Computed values

With r2SCAN molecular dynamics, we obtain for the recoil ejection of P from the surface of uncovered InP(110) substrate (T = 0 K, cell area A = 1.47 nm², E<sub>recoil</sub> = 6.791 eV, outward and ⊥ surface, P bound to 3 substrate In atoms, height −0.01 Å relative to the topmost atom, single trajectory) a restoring force on P at 8.34 fs of 2.43 eV/Å, a restoring force on P at 17.64 fs of 3.43 eV/Å, a restoring force on P at 26.81 fs of 2.88 eV/Å, a restoring force on P at 40.29 fs of 1.52 eV/Å, a restoring force on P at 56.26 fs of 0.99 eV/Å and a restoring force on P at 77.59 fs of 0.47 eV/Å.